Within HSE06 + Boltzmann transport with a constant relaxation time, HfRhSn in No. 190 (at the r2SCAN equilibrium geometry) (remark: the same calculation in r2SCAN missed its lab check on Hall coefficients for a constant mean free path; so anisotropic that a polycrystal's value can lie far from the mean) is found to have an ordinary Hall coefficient R_0 at 295 K in a weak field parallel to a (negative for electron-like carriers) of -9.07 ×10⁻¹⁰ m³/C, an ordinary Hall resistivity per unit field ρ_H/B at 295 K for weak B along c (negative for electron-like conduction) of -15.3 ×10⁻¹⁰ m³/C and an ordinary Hall effect (OHE) coefficient averaged over orientations at 295 K (weak field, negative for electrons) of -11.2 ×10⁻¹⁰ m³/C. Na2Li5Sn4 in No. 166 (at the r2SCAN equilibrium geometry) was studied in r2SCAN+SOC + Boltzmann transport with a constant relaxation time (remark: the same calculation in r2SCAN missed its lab check on Hall coefficients for a constant mean free path; so anisotropic that a polycrystal's value can lie far from the mean; numerically unsure, as it hardly conducts in one direction), where its ordinary Hall coefficient R_0 at 295 K in a weak field parallel to a (negative for electron-like carriers) equals -1.16 ×10⁻¹⁰ m³/C, its ordinary Hall resistivity per unit field ρ_H/B at 295 K for weak B along c (negative for electron-like conduction) equals -2.09 ×10⁻¹⁰ m³/C and its ordinary Hall effect (OHE) coefficient averaged over orientations at 295 K (weak field, negative for electrons) equals -1.47 ×10⁻¹⁰ m³/C. Within r2SCAN + Boltzmann transport with a constant mean free path, LiIr3 in No. 44 (structure optimized with r2SCAN, axes chosen so that b > c > a) (remark: this method missed its lab check) is found to have an ordinary Hall coefficient R_0 at 295 K in a weak field parallel to a (negative for electron-like carriers) of 1.71 ×10⁻¹⁰ m³/C, a normal Hall coefficient at 295 K (low field along b, negative for n-type conduction) of 0.583 ×10⁻¹⁰ m³/C, an ordinary Hall resistivity per unit field ρ_H/B at 295 K for weak B along c (negative for electron-like conduction) of 1.97 ×10⁻¹⁰ m³/C and an ordinary Hall effect (OHE) coefficient averaged over orientations at 295 K (weak field, negative for electrons) of 1.42 ×10⁻¹⁰ m³/C. CaRhIn in No. 62 (DFT-r2SCAN optimised structure, b_0 < a_0 < c_0) was studied in HSE06 + Boltzmann transport with a constant mean free path (remark: the same calculation in r2SCAN missed its lab check; a component's sign depends on the scattering that is assumed), where its ordinary Hall coefficient R_0 at 295 K in a weak field parallel to a (negative for electron-like carriers) equals -1.41 ×10⁻¹⁰ m³/C, its normal Hall coefficient at 295 K (low field along b, negative for n-type conduction) equals -6.23 ×10⁻¹⁰ m³/C, its ordinary Hall resistivity per unit field ρ_H/B at 295 K for weak B along c (negative for electron-like conduction) equals -1.24 ×10⁻¹⁰ m³/C and its ordinary Hall effect (OHE) coefficient averaged over orientations at 295 K (weak field, negative for electrons) equals -2.96 ×10⁻¹⁰ m³/C. Zr5Sn3N in P63/mcm (r2SCAN structure) was studied in LAK + Boltzmann transport with a constant mean free path (remark: the same calculation in r2SCAN missed its lab check), where its ordinary Hall coefficient R_0 at 295 K in a weak field parallel to a (negative for electron-like carriers) equals 4.20 ×10⁻¹⁰ m³/C, its ordinary Hall resistivity per unit field ρ_H/B at 295 K for weak B along c (negative for electron-like conduction) equals 12.1 ×10⁻¹⁰ m³/C and its ordinary Hall effect (OHE) coefficient averaged over orientations at 295 K (weak field, negative for electrons) equals 6.85 ×10⁻¹⁰ m³/C. Within r2SCAN+SOC + Boltzmann transport with a constant relaxation time, YPb2 in No. 63 (after r2SCAN structural relaxation, unit cell with c < a < b) (remark: the same calculation in r2SCAN missed its lab check on Hall coefficients for a constant mean free path; a component's sign depends on the scattering that is assumed) is found to have an ordinary Hall coefficient R_0 at 295 K in a weak field parallel to a (negative for electron-like carriers) of -0.900 ×10⁻¹⁰ m³/C, a normal Hall coefficient at 295 K (low field along b, negative for n-type conduction) of -0.316 ×10⁻¹⁰ m³/C, an ordinary Hall resistivity per unit field ρ_H/B at 295 K for weak B along c (negative for electron-like conduction) of -1.50 ×10⁻¹⁰ m³/C and an ordinary Hall effect (OHE) coefficient averaged over orientations at 295 K (weak field, negative for electrons) of -0.905 ×10⁻¹⁰ m³/C. Within HSE06 + Boltzmann transport with a constant mean free path, rock-salt LaSb (at the r2SCAN equilibrium geometry) (remark: the same calculation in r2SCAN missed its lab check; without dispersion, so weakly bound layers or chains may lie too far apart; its Fermi surface is small, so slight doping could change this greatly) is found to have an ordinary low-field Hall coefficient R_H at 295 K (negative for electrons) of -48.1 ×10⁻¹⁰ m³/C. Zr7P4 in C2/m (r2SCAN structure, axes b < c < a) was studied in LAK + Boltzmann transport with a constant mean free path (remark: the same calculation in r2SCAN missed its lab check; the mean Hall coefficient's sign depends on the scattering that is assumed; so anisotropic that a polycrystal's value can lie far from the mean), where its ordinary Hall effect (OHE) coefficient averaged over orientations at 295 K (weak field, negative for electrons) equals -0.952 ×10⁻¹⁰ m³/C. Within LAK + Boltzmann transport with a constant mean free path, Al in Fm-3m (r2SCAN structure) (remark: the same calculation in r2SCAN missed its lab check) is found to have an ordinary low-field Hall coefficient R_H at 295 K (negative for electrons) of -0.405 ×10⁻¹⁰ m³/C. shandite-type Rh3Tl2S2 (at the r2SCAN equilibrium geometry) was studied in r2SCAN+SOC + Boltzmann transport with a constant relaxation time (remark: the same calculation in r2SCAN missed its lab check on Hall coefficients for a constant mean free path), where its ordinary Hall coefficient R_0 at 295 K in a weak field parallel to a (negative for electron-like carriers) equals 4.42 ×10⁻¹⁰ m³/C, its ordinary Hall resistivity per unit field ρ_H/B at 295 K for weak B along c (negative for electron-like conduction) equals 10.5 ×10⁻¹⁰ m³/C and its ordinary Hall effect (OHE) coefficient averaged over orientations at 295 K (weak field, negative for electrons) equals 6.45 ×10⁻¹⁰ m³/C. Within r2SCAN+SOC + Boltzmann transport with a constant mean free path, LuRuGe in No. 62 (DFT-r2SCAN optimised structure, b_0 < a_0 < c_0) (remark: the same calculation in r2SCAN missed its lab check; so anisotropic that a polycrystal's value can lie far from the mean) is found to have an ordinary Hall coefficient R_0 at 295 K in a weak field parallel to a (negative for electron-like carriers) of 3.89 ×10⁻¹⁰ m³/C, a normal Hall coefficient at 295 K (low field along b, negative for n-type conduction) of 6.02 ×10⁻¹⁰ m³/C, an ordinary Hall resistivity per unit field ρ_H/B at 295 K for weak B along c (negative for electron-like conduction) of 4.31 ×10⁻¹⁰ m³/C and an ordinary Hall effect (OHE) coefficient averaged over orientations at 295 K (weak field, negative for electrons) of 4.74 ×10⁻¹⁰ m³/C. MgPt5P in P4/mmm (r2SCAN structure) was studied in LAK + Boltzmann transport with a constant mean free path (remark: the same calculation in r2SCAN missed its lab check), where its ordinary Hall coefficient R_0 at 295 K in a weak field parallel to a (negative for electron-like carriers) equals 5.45 ×10⁻¹⁰ m³/C, its ordinary Hall resistivity per unit field ρ_H/B at 295 K for weak B along c (negative for electron-like conduction) equals 1.79 ×10⁻¹⁰ m³/C and its ordinary Hall effect (OHE) coefficient averaged over orientations at 295 K (weak field, negative for electrons) equals 4.23 ×10⁻¹⁰ m³/C. Within r2SCAN + Boltzmann transport with a constant mean free path, Sc2Ru12P7 in No. 174 (at the r2SCAN equilibrium geometry) (remark: this method missed its lab check; so anisotropic that a polycrystal's value can lie far from the mean) is found to have an ordinary Hall coefficient R_0 at 295 K in a weak field parallel to a (negative for electron-like carriers) of 4.97 ×10⁻¹⁰ m³/C, an ordinary Hall resistivity per unit field ρ_H/B at 295 K for weak B along c (negative for electron-like conduction) of 5.98 ×10⁻¹⁰ m³/C and an ordinary Hall effect (OHE) coefficient averaged over orientations at 295 K (weak field, negative for electrons) of 5.31 ×10⁻¹⁰ m³/C. BaIrP in No. 198 (at the r2SCAN equilibrium geometry) was studied in PBEsol + Boltzmann transport with a constant mean free path (remark: the same calculation in r2SCAN missed its lab check), where its ordinary low-field Hall coefficient R_H at 295 K (negative for electrons) equals 9.46 ×10⁻¹⁰ m³/C. Within HSE06 + Boltzmann transport with a constant mean free path, RhTe in No. 194 (at the r2SCAN equilibrium geometry) (remark: the same calculation in r2SCAN missed its lab check; the mean Hall coefficient's sign depends on the scattering that is assumed) is found to have an ordinary Hall coefficient R_0 at 295 K in a weak field parallel to a (negative for electron-like carriers) of 0.865 ×10⁻¹⁰ m³/C, an ordinary Hall resistivity per unit field ρ_H/B at 295 K for weak B along c (negative for electron-like conduction) of -1.66 ×10⁻¹⁰ m³/C and an ordinary Hall effect (OHE) coefficient averaged over orientations at 295 K (weak field, negative for electrons) of 0.024 ×10⁻¹⁰ m³/C. Within PBEsol + Boltzmann transport with a constant relaxation time, Cs3Cu8Se6 in No. 12 (structure optimized with r2SCAN, axes chosen so that a > c > b) (remark: the same calculation in r2SCAN missed its lab check on Hall coefficients for a constant mean free path; the mean Hall coefficient's sign depends on the scattering that is assumed; so anisotropic that a polycrystal's value can lie far from the mean) is found to have an ordinary Hall effect (OHE) coefficient averaged over orientations at 295 K (weak field, negative for electrons) of 2.34 ×10⁻¹⁰ m³/C. MoPt2Si3 in No. 26 (structure optimized with r2SCAN, axes chosen so that b > c > a) was studied in LAK + Boltzmann transport with a constant relaxation time (remark: the same calculation in r2SCAN missed its lab check on Hall coefficients for a constant mean free path; so anisotropic that a polycrystal's value can lie far from the mean), where its ordinary Hall coefficient R_0 at 295 K in a weak field parallel to a (negative for electron-like carriers) equals -6.41 ×10⁻¹⁰ m³/C, its normal Hall coefficient at 295 K (low field along b, negative for n-type conduction) equals 1.56 ×10⁻¹⁰ m³/C, its ordinary Hall resistivity per unit field ρ_H/B at 295 K for weak B along c (negative for electron-like conduction) equals 1.78 ×10⁻¹⁰ m³/C and its ordinary Hall effect (OHE) coefficient averaged over orientations at 295 K (weak field, negative for electrons) equals -1.02 ×10⁻¹⁰ m³/C. Within LAK + Boltzmann transport with a constant relaxation time, KNb4O6 in No. 123 (at the r2SCAN equilibrium geometry) (remark: the same calculation in r2SCAN missed its lab check on Hall coefficients for a constant mean free path) is found to have an ordinary Hall coefficient R_0 at 295 K in a weak field parallel to a (negative for electron-like carriers) of 1.03 ×10⁻¹⁰ m³/C, an ordinary Hall resistivity per unit field ρ_H/B at 295 K for weak B along c (negative for electron-like conduction) of 4.05 ×10⁻¹⁰ m³/C and an ordinary Hall effect (OHE) coefficient averaged over orientations at 295 K (weak field, negative for electrons) of 2.04 ×10⁻¹⁰ m³/C. Within HSE06 + Boltzmann transport with a constant relaxation time, CaZnGe in No. 194 (at the r2SCAN equilibrium geometry) (remark: the same calculation in r2SCAN missed its lab check on Hall coefficients for a constant mean free path; its Fermi surface is small, so slight doping could change this greatly; the mean Hall coefficient's sign depends on the scattering that is assumed) is found to have an ordinary Hall coefficient R_0 at 295 K in a weak field parallel to a (negative for electron-like carriers) of 196 ×10⁻¹⁰ m³/C, an ordinary Hall resistivity per unit field ρ_H/B at 295 K for weak B along c (negative for electron-like conduction) of 1080 ×10⁻¹⁰ m³/C and an ordinary Hall effect (OHE) coefficient averaged over orientations at 295 K (weak field, negative for electrons) of 493 ×10⁻¹⁰ m³/C. L12 ScPt3 in Pm-3m was studied in RPBE + Boltzmann transport with electron-phonon scattering (remark: the same calculation in r2SCAN missed its lab check on Hall coefficients for a constant mean free path), where its ordinary low-field Hall coefficient R_H at 295 K (negative for electrons) equals 2.52 ×10⁻¹⁰ m³/C and its Hall mobility limited by electron-phonon scattering at T = 295 K equals 14 cm²/(V s). ScCu2 in No. 139 (at the r2SCAN equilibrium geometry) was studied in PBEsol + Boltzmann transport with a constant mean free path (remark: the same calculation in r2SCAN missed its lab check), where its ordinary Hall coefficient R_0 at 295 K in a weak field parallel to a (negative for electron-like carriers) equals -2.13 ×10⁻¹⁰ m³/C, its ordinary Hall resistivity per unit field ρ_H/B at 295 K for weak B along c (negative for electron-like conduction) equals 2.50 ×10⁻¹⁰ m³/C and its ordinary Hall effect (OHE) coefficient averaged over orientations at 295 K (weak field, negative for electrons) equals -0.587 ×10⁻¹⁰ m³/C. Cu5As2 in Ibam (r2SCAN structure, axes c < a < b) was studied in r2SCAN + Boltzmann transport with a constant mean free path (remark: this method missed its lab check; the bands' parts of the mean Hall coefficient nearly cancel, so unequal scattering could change even its sign), where its ordinary Hall coefficient R_0 at 295 K in a weak field parallel to a (negative for electron-like carriers) equals 1.01 ×10⁻¹⁰ m³/C, its normal Hall coefficient at 295 K (low field along b, negative for n-type conduction) equals 0.916 ×10⁻¹⁰ m³/C, its ordinary Hall resistivity per unit field ρ_H/B at 295 K for weak B along c (negative for electron-like conduction) equals 1.19 ×10⁻¹⁰ m³/C and its ordinary Hall effect (OHE) coefficient averaged over orientations at 295 K (weak field, negative for electrons) equals 1.04 ×10⁻¹⁰ m³/C. Ir2Si in No. 62 (DFT-r2SCAN optimised structure, b_0 < a_0 < c_0) was studied in PBEsol + Boltzmann transport with a constant relaxation time (remark: the same calculation in r2SCAN missed its lab check on Hall coefficients for a constant mean free path; a component's sign depends on the scattering that is assumed), where its ordinary Hall coefficient R_0 at 295 K in a weak field parallel to a (negative for electron-like carriers) equals 4.20 ×10⁻¹⁰ m³/C, its normal Hall coefficient at 295 K (low field along b, negative for n-type conduction) equals 2.16 ×10⁻¹⁰ m³/C, its ordinary Hall resistivity per unit field ρ_H/B at 295 K for weak B along c (negative for electron-like conduction) equals 1.23 ×10⁻¹⁰ m³/C and its ordinary Hall effect (OHE) coefficient averaged over orientations at 295 K (weak field, negative for electrons) equals 2.53 ×10⁻¹⁰ m³/C. ScPdSn in No. 190 (at the r2SCAN equilibrium geometry) was studied in PBEsol + Boltzmann transport with a constant relaxation time (remark: the same calculation in r2SCAN missed its lab check on Hall coefficients for a constant mean free path; a component's sign depends on the scattering that is assumed; so anisotropic that a polycrystal's value can lie far from the mean), where its ordinary Hall coefficient R_0 at 295 K in a weak field parallel to a (negative for electron-like carriers) equals -2.06 ×10⁻¹⁰ m³/C, its ordinary Hall resistivity per unit field ρ_H/B at 295 K for weak B along c (negative for electron-like conduction) equals 9.85 ×10⁻¹⁰ m³/C and its ordinary Hall effect (OHE) coefficient averaged over orientations at 295 K (weak field, negative for electrons) equals 1.91 ×10⁻¹⁰ m³/C.